Hf3VFe4 (P4/mmm) / N12 / DOS near E_F (about ±0.2 eV): 0.737 states/eV per atom / near-E_F spin polarization: 46.79 % / largest single-site spin moment (m_max): 0.616 Bohr magnetons / MAE (positive for easy axis): 0.002 meV atom⁻¹ / magneto-crystalline anisotropy energy (MAE) per volume (positive values favour an easy axis): 0.027 MJ/m³ / orbital moment of the most magnetic element: 0.007 Bohr magnetons
MoPd (Pmma), biaxially strained by +4.5% in the (100) plane / r2SCAN / calculated VBM–CBM gap: 0.0 eV
LaRhSi₂ (Cmcm) / r2SCAN / volume: 19 Å3/atom
FeZn₆ (Fm3̄m), FM state / MS2 / volume: 14 Å3/atom
Cd4Cu3 (I4/mmm) / PBEsol / frequency of the lowest Γ-point optical mode (negative values denote imaginary frequencies): 44.32 cm-1
NaSr₂Pb₂B₃N₆ (Fmmm) / HSE06 / formation energy: -0.6 eV per atom
YbSbO₄ (I4₁/amd) / r2SCAN / C13: 101.6 GPa / C33: 310.5 GPa / C44: 60.59 GPa / Poisson's ratio ν_H in the Hill approximation: 0.340 / speed of sound (longitudinal, polycrystalline): 5.554 km/s / transverse sound velocity v_t of the polycrystalline aggregate: 2.735 km/s
NbVS₂Se₂ (P3̄m1) / rVV10+SOC / DOS near E_F (about ±0.2 eV): 0.617 states/eV per atom / largest single-site spin moment (m_max): 0.819 Bohr magnetons / magnitude of the largest atomic orbital magnetic moment: 0.010 Bohr magnetons
RhBiSe (P213), at 6 GPa / HSE06 / threshold energy for strong absorption (10 per micrometer): 1.522 eV / power reflection coefficient at 589 nm: 50.21 % / index of refraction at 589 nm: 4.828 / absorption index k at 589 nm: 2.196 / index of refraction at 193 nm: 1.356 / absorption index k at 193 nm: 2.272
C₂H₉N₁₁O₈ (C2/c), pressurized to 2 GPa / LDA / effective mass of electrons: 4.95 mₑ
Hf₃Ta₂Se₉Te (P3m1) / r²SCAN+rVV10 / volumetric mass density: 7.858 g/cc / mean NN distance: 2.651 Å / unit cell dimension a: 3.669 Å / c-axis lattice parameter: 31.46 Å / mean distance d_avg of the 6 nearest atoms from the Ta site: 2.667 Å
GePS (C2/m) / r²SCAN+rVV10 / DOS near E_F (about ±0.2 eV): 0.287 states/eV per atom
Hf₃Si₃N₈ (R3) / PBEsol / effective mass of electrons: 1.00 mₑ
zinc indate (Cmcm) / PBEsol / calculated VBM–CBM gap: 0.7 eV
MoZrTi2O8 (P422), at 1.5 GPa / PBEsol+DMFT / calculated VBM–CBM gap: 0.7 eV
C₄N₅O₃ (P1̄), pressurized to 4.5 GPa / r²SCAN+D3(BJ) / volume: 10 Å3/atom